With r2SCAN meta-GGA, we obtain for ScCu3Ag2 in R3m (remark: doubtful: the cell and its end members may not have kept one structure) an energy of mixing ΔE_mix (reference states: ScCu5 and ScAg5, both in space group F-43m) of -17.45 meV per atom.